Computed values

[HSE06] a C vacancy with added H near the interface of nitrided SiO2 on the polar faces of 4H-SiC, 3.8 Å into the 4H-SiC from interface 1, the Si face, (0001), of 4H-SiC against nitrided SiO2 (remark: one site in one model; the passivant doesn't stay bonded at the defect; the defect moves or rebonds away from this site; not checked against measurements): binding energy (positive if bound) relative to interstitial H 4.9 Å into the 4H-SiC (Fermi level at the CBM of 4H-SiC) = 0.67 eV